Computed values

Task: estimate the r²SCAN+U result for GeV2O4 [#227] (temperature: 300).
Answer: r2SCAN+U BTE 4ph share of heat-carrying phonon scattering at T = 300 K 2.3 %, MFP above which phonons contribute half of κL at 300 K from the Boltzmann transport equation with r²SCAN+U 134.7 nm and gain in phonon thermal conductivity at 300 K with a single isotope per element (r2SCAN with a Hubbard U) 2.5 %